Computed values

Formula & Space group & System & Theory & Remark & ⁸⁹Y isotropic hyperfine coupling constant [MHz] & Anisotropic ⁸⁹Y hyperfine parameter b (A∥ = a + 2b) [MHz] \\
\hline
cubic Y2O3 & Ia-3 & vacancy of Y, charge +1, spin 1, on the Y site with 6 O at a mean 2.28 Å, about C1 symmetry, nucleus: Y with 6 O at 2.23 to 2.32 Å, 2.28 Å from the atom with the most spin & r2SCAN on HSE06 geometries & the state is in doubt; the isotropic part lacks core polarization & 2.78 & -0.45 \\